{"formula": "titanium nickel germanide (TiNiGe)", "sg": "Pnma, no. 62", "case": "neutral Ti antisite on the Ge site (Ti_{Ge}), calculated in a cell of 24 atoms", "xc": "GGA-PBEsol", "mean radial displacement of the defect's first coordination shell (positive outward) [angstrom]": 0.025, "largest displacement magnitude among host-lattice atoms [angstrom]": 0.108}
{"formula": "MoRu intermetallic", "sg": "P-6m2, no. 187", "case": "(11-20) slab, t_film = 9.6 Å", "xc": "PET-MAD-S 1.6 (machine-learned potential)", "surface energy [J/m2]": 2.83}
{"formula": "CoAl3 intermetallic", "sg": "P4/mmm, no. 123", "xc": "LDA", "electronic density of states near the Fermi level (within about 0.4 eV) [states/eV per atom]": 0.478}
{"formula": "manganese nickel phosphide (MnNiP)", "sg": "Pnma, no. 62", "case": "(010) slab, t_film = 5.2 Å", "xc": "GGA-PBE", "spin polarization near the Fermi level [%]": -12.13, "maximum atom-resolved spin moment [μ_B]": 3.336}
{"formula": "lanthanum iridium germanide (LaIrGe3)", "sg": "I4mm, no. 107", "case": "(100) slab, t_film = 8.9 Å", "xc": "GGA-PBE", "mean nearest-neighbour distance [angstrom]": 2.600, "height difference between the highest and lowest nuclei in the film [angstrom]": 7.044, "minimum nearest-neighbour distance [angstrom]": 2.401}
{"formula": "ordered H2Mg0.5Zn0.5O2", "sg": "C2/m, no. 12", "xc": "PBE+D3(BJ)", "Voigt–Reuss–Hill shear modulus [GPa]": 37.46, "Young's modulus (Voigt–Reuss–Hill average) [GPa]": 92.06, "max. Γ phonon freq. (computed cell) [cm-1]": 3707, "H2ZnO2–H2MgO2 mixing energy (P-3m1 endmembers as reference) [meV atom⁻¹]": -1.520, "Poisson's ratio (Voigt–Reuss–Hill average)": 0.229}
{"formula": "Ca1 Cd1 Ge1 P2", "sg": "P63mc, no. 186", "case": "(11-20) slab, t_film = 4.0 Å", "xc": "GGA-PBEsol", "IP [eV]": 4.42}
{"formula": "As1 B1", "sg": "P63/mmc, no. 194", "case": "sheet, 1 layer thick", "xc": "HSEsol", "electron affinity (EA) [eV]": 4.08}